Computed values

SiF4 on Si-terminated HfSi(210) (b < c < a setting) | r2SCAN+rVV10//rev-vdW-DF2 (remark: the same calculation in rev-vdW-DF2 missed its lab check on binding energies) | G_ads (harmonic), 10 Pa, 200 °C 0.61 eV | G_ads (harmonic), 10 Pa, 300 °C 0.83 eV | G_ads (harmonic), 10 Pa, 400 °C 1.04 eV
gaseous AlH(OiPr), name: hydrido(isopropoxo)aluminium | binary-encounter-Bethe (BEB) theory on G0W0 levels//ωB97X-D3(BJ) (remark: not checked against measurements) | total cross section for ionization by electron impact at 50 eV 13.6 Å² | total cross section for ionization by electron impact at 70 eV 14.2 Å² | total cross section for ionization by electron impact at 100 eV 13.7 Å² | total cross section for ionization by electron impact at 200 eV 10.7 Å² | total cross section for ionization by electron impact at 500 eV 6.22 Å² | total cross section for ionization by electron impact at 1000 eV 3.75 Å²
gas-phase ion-pair formation e⁻ + TaO(OH)(OtBu)2 → TaO(OtBu)2⁺ + OH⁻ + e⁻ | PBE0-D3(BJ)//ωB97X-D3(BJ) (remark: not checked against measurements) | 0 K thermochemical threshold energy 10.67 eV
clean m-HfO2(-111), ligand transfer O* + TaF5 → O-TaF4* + F*, which hands F to a top Hf atom (originally bonded to 6 O), 1.31 nm² supercell | r2SCAN+rVV10 | ZPVE correction to the activation barrier from the adsorbed state 0.00 eV | ZPE correction to the transition-state energy (vs. separated reactants) 0.04 eV | ZPE correction to the adsorption energy before reaction 0.04 eV | ΔZPE of reaction (separated reactants → product) 0.06 eV
clean Nb(110) surface after uptake of 1.1 O atoms/nm², reaction H2O(g) → O(surface) + H2(g), 0.92 nm² supercell | r2SCAN+rVV10 (remark: this method missed its lab check) | average ΔE of reaction over the coverage range from zero to the present coverage -2.68 eV
amorphous SiO2 with a free OH density of 1.4 nm⁻², etch step (*O)3SiF + H2O(g) → (*O)2SiF(OH) + *OH (H2O breaking the Si-O back bond), fourfold-coordinated Si, initially 1.58 Å from F and 1.63/1.63/1.65 Å from its O neighbors, 1.65 Å bond dissociates, 1.45 nm² simulation cell | rev-vdW-DF2//r2SCAN+rVV10 (remark: r2SCAN+rVV10 missed its lab check on barriers; a higher saddle may lie on the way; one patch of a glass that a learned potential made; one site of one small amorphous model; the barrier may be largely the molecule's release from another site; the surface is metastable, as it has a lower form) | activation energy from the adsorbed state 1.30 eV | transition state energy ETS referenced to the free reactants 0.52 eV | reverse barrier 2.11 eV
Ge(001) surface with a 2×1 surface unit cell and H termination, reaction Si(SiH3)4(g) + H* → Si(SiH3)3* + SiH4(g) (exchange with a surface group; the two bonds swap partners) at a surface Ge atom, 2.56 nm² supercell | ωB97M-V//r2SCAN+rVV10 (remark: not checked against measurements) | adsorption energy of the reactant before it reacts (negative values mean binding) -0.72 eV | reaction energy from separated reactants to separated products -0.89 eV
intact Zr-O bond near the interface of m-ZrO2(001) on amorphous SiO2, 0.3 Å into the monoclinic ZrO2 from interface 1, total charge 0, reaction: Zr-O + H2 → Zr-H + H-O | r2SCAN+rVV10 (remark: one path at one site in one model; not checked against measurements) | relative energy of the initial state (zero: separated neutral site and H2 gas molecule) -0.11 eV | transition-state energy, ETS, with the bare neutral site and H2 in the gas phase as the energy zero 1.56 eV | energy change from the isolated neutral site and gaseous H2 to the final state 1.04 eV
a-In–Ga–Zn–O with cation ratio In:Ga:Zn = 3:1:2, metal with a share of the trapped electrons at interstitial H (charge -1; with two electrons trapped on metals) | LAK ΔSCF on r2SCAN geometries (remark: not checked against measurements; a learned potential made the glass; without the cell's charged background, about 0.2 eV higher per unit of positive charge; most sites may ionize in a larger cell; some sites include a lasting rearrangement of the glass; most sites are probably less stable than at charge +1) | Ga 2p BE shift vs. the defect-free film's Ga mean (average of 7 Ga sites) -0.69 eV | Ga 2p BE shift vs. the defect-free film's Ga mean (lowest of 7 Ga sites) -1.06 eV | highest gallium 2p binding-energy shift among the 7 sites occupied by gallium, with that element's mean in the defect-free film taken as zero -0.29 eV
reaction RuCp2(g) + SiCl4(g) + 7 H2(g) → RuSi(s) + 5 C2H4(g) + 4 HCl(g) | RPBE//rev-vdW-DF2 (remark: this method missed its lab check, putting depositions too far uphill) | reaction free energy at 300 °C with each gas at 1 bar 0.08 eV | reaction free energy at 400 °C with each gas at 1 bar -0.12 eV
amorphous indium-gallium oxide (1:2 In:Ga), O atom (bonded to 1 In and 2 Ga at 1.83 to 2.12 Å) (the lower in coupling of 2 such), melt-quench model no. 8, without defects | r2SCAN with semicore states (remark: such values missed their lab check; a learned potential made the glass) | ¹⁷O QCC (C_Q) 5.66 MHz
the gas-phase protolysis Co(EtCp)2 + N2H4 → Co(NH2NH)(EtCp) + EtCpH, EtCpH: 1-ethylcyclopentadiene | PW6B95-D3(BJ)//ωB97X-D3(BJ) (remark: the same calculation in ωB97M-V missed its lab check on transition metals' reaction enthalpies) | ΔH of reaction at 298 K 107.8 kJ mol⁻¹
triply Si-backbonded Si dangling-bond defect with additional S close to where HfO2 meets the (001) face of silicon, 0.6 Å below the upper HfO2/Si(001) interface (interface 1), in the Si | HSE06 (remark: one site in one model; the passivant also bonds to other atoms; the defect moves or rebonds away from this site) | total spin magnetization in charge state 0 1 Bohr magnetons | minimum bond length at the S atom (S–Si bond), charge state 0 2.129 Å | net atomic charge on the S atom from IAO population analysis, charge state 0 -0.39 e | Hirshfeld spin population of the most spin-polarized atom, Si, charge state 0 0.51 Bohr magnetons
W replacing Ir at the coincidence interface of IrAl(110) with O-terminated α-quartz SiO2(0001), solute occupying the most compressed Ir site, one per 1.27 nm², surface cells matched 10:6, rotated by 0°, SiO2 strained 1.4% and -0.6% | r2SCAN (remark: not checked against measurements; an idealized interface, with no sites tried inside the SiO2; the partner has distorted; the host has moments that may be an artifact) | segregation energy from substitutional solution in the IrAl bulk (negative when the solute is bound) 0.33 eV
OH* on PF3-precovered Rh(111), 3.0 PF3 nm⁻², supercell area of 1.01 nm² | rev-vdW-DF2 | nearest surface Rh distance from adsorbate O 2.13 Å | internal O-H bond length of the adsorbate 0.97 Å
MoSi2 (I4/mmm), Hf migration by the vacancy mechanism, on Mo's site, paired with a vacancy of Mo | PBEsol on r2SCAN geometries (remark: not checked against measurements; an upper bound; activation energies built on it missed their lab check) | activation energy for migration within the (001) plane 6.01 eV | upper bound on the barrier to 3D long-range migration, Em 8.90 eV | energy of the highest solute–vacancy exchange transition state above the lowest-energy solute–vacancy pair 4.11 eV